First-principles data

Formula, Symmetry, System, Method, Remark, Result
F4 Li1 Tl1, I41/a, -, HSE06, -, calculated bandgap 4.82 eV
Cl1 Mo1 Na3 O4, P4/nmm, -, r2SCAN+U, -, net magnetic moment μ 0.00 μB/atom
"CdTe containing 10^18.35 As atoms/cm³, grown at 950 °C and anion richness 0.42 (0 = anion-poor, 1 = anion-rich)", -, -, HSE (33% exact exchange) with PBEsol spin-orbit shift, -, acceptor energy level 0.0821 eV
Ni1 Th1, Cmcm, (010) face, r2SCAN+rVV10, -, specific surface energy 1.21 J m-2
Cu1 Te2 Y1, P3m1, -, HSE06, -, calculated smallest valence-to-conduction band separation at the same k-point 2.12 eV
I1 O6 Sb1, P312, -, r2SCAN+rVV10, -, mean atomic volume 14.3 Å^3/atom
F on a threefold site in ZrO2 (Δμ(O) = −1.6 eV), -, -, "VASP (PBEsol, Makov-Payne)", Fermi level 2 eV below the conduction edge, ΔE_form -0.511 eV
Heusler Pd2ZrIn, -, (211) face, r2SCAN, -, electron work function 3.94 eV